Calculated properties

## lanthanum bismuth telluride (La3Bi2Te) (Immm), neutral H in an interstitial position, calculated in a cell of 30 atoms
MGGAC results
density of states within about 0.4 eV of the Fermi level: 0.350 states/eV per atom

## Cu4NiSi2S7 (P1), Ag substituting for Cu (site 2 of 2), 1 in 8
DFT (PBEsol) results
density of states within about 0.4 eV of the Fermi level: 0.453 states/eV per atom
spin polarisation near the Fermi level: -16.06 %
net spin moment of the cell: 2.542 μB
largest spin moment on one atom: 0.691 μB

## Zr-V-Pt compound Zr2V3Pt (P63/mmc), neutral vanadium antisite on the Zr site, calculated in a cell of 36 atoms
DFT (r2SCAN) results
density of states within about 0.4 eV of the Fermi level: 0.934 states/eV per atom

## TaPt9Cu2 (P4/mmm), Nb substituting for Ta, 1 in 4
rev-vdW-DF2 results
density of states within about 0.4 eV of the Fermi level: 0.883 states/eV per atom

## Ti-Nb-Mo-Al compound Ti3NbMo2Al4 (P1)
DFT (PBEsol) results
density of states within about 0.4 eV of the Fermi level: 0.741 states/eV per atom
energy of mixing from Ti2MoAl2 and Nb2MoAl2 in the C2/m structure: 2.183 meV/atom

## hafnium vanadium nitride (Hf3VN4) (R-3m)
DFT (r2SCAN) results
density of states within about 0.4 eV of the Fermi level: 0.410 states/eV per atom

## Mo-Cu-Al compound Mo5CuAl2 (P-4m2), neutral vacancy on the Mo sublattice (next to 4 Al, 2 Cu and 8 Mo), calculated in a cell of 32 atoms
DFT (r2SCAN) results
density of states within about 0.4 eV of the Fermi level: 0.595 states/eV per atom

## NiB (Cmcm), P substituting for B, 1 in 12
r2SCAN-L results
density of states within about 0.4 eV of the Fermi level: 0.375 states/eV per atom

## Ni3Sb (Pm-3n)
hybrid DFT (HSE06) results
density of states within about 0.4 eV of the Fermi level: 0.581 states/eV per atom

## Ag2CuAl2 (Imm2), neutral Ag-on-Al antisite (next to 2 Ag, 6 Al and 4 Cu), 35-atom cell
DFT (PBEsol) results
density of states within about 0.4 eV of the Fermi level: 0.289 states/eV per atom

## Rh-Li-Sn compound Rh8LiSn15 (Imm2)
LAK results
density of states within about 0.4 eV of the Fermi level: 0.372 states/eV per atom

## hafnium tantalum niobium sulfide (HfTaNb2S8), Te on the S site (next to 2 Nb and 1 Ta) in a sheet, substituted fraction x = 1/24
DFT (PBEsol) results
density of states within about 0.4 eV of the Fermi level: 0.364 states/eV per atom